Crystal  Symmetry  Case  Functional  Remark  Result
Si3Ge3N8  Pm  +3% shear strain between [100] and [010]  MACE-MPA-0+D3(BJ) (machine-learned potential)  -  strain-induced change in total energy 2.356 meV per atom; σ_shear 2.208 GPa
nickel tungstate (NiWO₄)  P2/c  biaxially strained by -1.5% in the (001) plane  PET-OMat-S (machine-learned potential)  -  strain-induced change in total energy 4.319 meV per atom; mean biaxial stress (tension positive) -4.219 GPa
Zn2SnGeO6  R3  +2.4% biaxial strain in the (0001) plane, other dimensions held  rigid-ion Morse (force field)  -  strain-induced change in total energy 16.28 meV per atom; mean biaxial stress (tension positive) 9.814 GPa
Ge2 N4 Si1  Pm  +2% axial strain along [010] at fixed cross-section  PET-OMAD-S+D3(BJ) (machine-learned potential)  -  strain-induced change in total energy 6.055 meV per atom; longitudinal stress in uniaxial tension (+) or compression (−) 8.292 GPa
disilicon dinitride oxide (Si₂N₂O)  Cmc2₁  -2% [100] uniaxial strain  PBE  -  strain-induced change in total energy 4.345 meV per atom; longitudinal stress in uniaxial tension (+) or compression (−) -5.474 GPa
zinc-blende cadmium sulfide  F4̄3m  -0.75% [111] uniaxial strain  PET-OMat-S (machine-learned potential)  -  strain-induced change in total energy 0.299 meV per atom; longitudinal stress in uniaxial tension (+) or compression (−) -0.498 GPa
gallium antimonide-I  -  biaxially strained by +2% in the (001) plane  LDA  -  strain-induced change in total energy 5.700 meV per atom; mean biaxial stress (tension positive) 1.606 GPa
Sr2TiNbO6  P4/mmm  -2.4% biaxial strain in the (110) plane  MACE-MPA-0 (machine-learned potential)  -  strain-induced change in total energy 15.35 meV per atom; mean biaxial stress (tension positive) -8.251 GPa
Cu1 Ni1 V1  Imm2  +3% axial strain along [001] at fixed cross-section  PET-OMat-S (machine-learned potential)  -  strain-induced change in total energy 9.767 meV per atom; longitudinal stress in uniaxial tension (+) or compression (−) 8.340 GPa
Y₂CdS₄ thiospinel  -  biaxially strained by -1.5% in the (001) plane  PET-OMat-S (machine-learned potential)  -  strain-induced change in total energy 2.623 meV per atom; mean biaxial stress (tension positive) -1.098 GPa
O6 Sn1 Sr2 Ti1  I4/m  +1.6% [100] uniaxial strain  r2SCAN+rVV10  -  strain-induced change in total energy 2.425 meV per atom; longitudinal stress in uniaxial tension (+) or compression (−) 3.890 GPa
Ba2 O9 Sr1 Ti3  P3m1  biaxially strained by +0.75% in the (001) plane  PBE  doubtful: the cells may differ in a second way, such as a distortion that only some of them made, so their differences needn't come from the stated change  strain-induced change in total energy 0.731 meV per atom; mean biaxial stress (tension positive) 1.836 GPa
AlB2-type holmium diboride  -  biaxially strained by +2% in the (0001) plane  MACE-MPA-0 (machine-learned potential)  -  strain-induced change in total energy 11.43 meV per atom; mean biaxial stress (tension positive) 7.415 GPa
Fe1 Li2 Mn1 O4  I4̄m2  -2% [110] uniaxial strain  PET-OMat-S (machine-learned potential)  -  strain-induced change in total energy 2.781 meV per atom; longitudinal stress in uniaxial tension (+) or compression (−) -4.683 GPa
Al2CTe  R3m  -3% uniaxial strain along [1-100], other dimensions held  SevenNet-l3i5 (machine-learned potential)  -  strain-induced change in total energy 7.311 meV per atom; longitudinal stress in uniaxial tension (+) or compression (−) -4.216 GPa
As1 Li2 O6 Ta1  R3  biaxially strained by -1.2% in the (0001) plane  PET-OMat-S (machine-learned potential)  -  strain-induced change in total energy 2.499 meV per atom; mean biaxial stress (tension positive) -3.340 GPa
Bi2Te3  -  sheet, -1% biaxial strain in its plane  PBEsol  -  strain-induced change in total energy 1.464 meV per atom; average in-plane stress (tensile positive) -0.723 N/m
Ca1 Cd1 Zn10  P6/mmm  +1.2% [112̄0] uniaxial strain  PBE  doubtful  strain-induced change in total energy 0.058 meV per atom
ordered InP₀.₅As₀.₅  P4̄m2  +2% [001] uniaxial strain  SevenNet-l3i5+D3(BJ) (machine-learned potential)  -  strain-induced change in total energy 2.012 meV per atom; longitudinal stress in uniaxial tension (+) or compression (−) 1.195 GPa
GaInO3  R32  -0.75% uniaxial strain along [0001]  MACE-MPA-0+D3(BJ) (machine-learned potential)  -  strain-induced change in total energy 0.388 meV per atom; longitudinal stress in uniaxial tension (+) or compression (−) -1.453 GPa
rock-salt vanadium carbide  -  biaxially strained by -1.6% in the (001) plane  PET-MAD-S 1.6 (machine-learned potential)  -  strain-induced change in total energy 9.678 meV per atom; mean biaxial stress (tension positive) -11.34 GPa
ordered Hf₀.₂₅Ti₀.₇₅O₂  C222  +1.5% [100] uniaxial strain  PBEsol  -  strain-induced change in total energy 1.276 meV per atom; longitudinal stress in uniaxial tension (+) or compression (−) 2.364 GPa
Cd6 S1 Se5  P3m1  sheared by +2.25% between the [0001] and [112̄0] axes  PBE+D4  -  strain-induced change in total energy 0.521 meV per atom; σ_shear 0.259 GPa
Re1 S2 Se2 V1  -  atomically thin sheet, uniaxial strain of +1% in the sheet plane, transverse to the shortest primitive vector, no Poisson relaxation  PET-OMAD-S+D3(BJ) (machine-learned potential)  -  strain-induced change in total energy 1.088 meV per atom; uniaxial stress as force per unit width (positive for tension) 1.161 N/m
Ge2 Ni1 Pd1  Pmn2₁  biaxially strained by -0.8% in the (010) plane  MACE-MPA-0 (machine-learned potential)  -  strain-induced change in total energy 0.825 meV per atom; mean biaxial stress (tension positive) -1.101 GPa
TiO2-II  Pbcn  -1% biaxial strain in the (001) plane  Buckingham (force field)  -  strain-induced change in total energy 2.594 meV per atom; mean biaxial stress (tension positive) -4.223 GPa
cotunnite-type calcium hydride  Pnma  sheared by +2.25% between the [001] and [100] axes  PET-OMAD-S (machine-learned potential)  -  strain-induced change in total energy 0.630 meV per atom; σ_shear 0.782 GPa
ordered Ga₀.₇₅Al₀.₂₅As  P3m1  +2.4% [0001] uniaxial strain  SevenNet-0+D3(BJ) (machine-learned potential)  -  strain-induced change in total energy 4.103 meV per atom; longitudinal stress in uniaxial tension (+) or compression (−) 2.420 GPa
SbGaSe2Te  Cm  +2% biaxial strain in the (100) plane, other dimensions held  PBE+D3(BJ)  -  strain-induced change in total energy 6.222 meV per atom; mean biaxial stress (tension positive) 2.062 GPa
Ba1 Hg1  Pm3̄m  +2% (001) biaxial strain, out-of-plane dimension fixed  optB86b-vdW  doubtful  strain-induced change in total energy 5.180 meV per atom
Fe2 Mn1 Ni9  P4/mmm  biaxially strained by +3% in the (110) plane  MEAM (force field)  -  strain-induced change in total energy 20.21 meV per atom; mean biaxial stress (tension positive) 9.216 GPa
ordered ScIn₀.₅Ga₀.₅Se₃  R3  +3% (0001) biaxial strain, out-of-plane dimension fixed  r2SCAN  -  strain-induced change in total energy 20.48 meV per atom; mean biaxial stress (tension positive) 4.336 GPa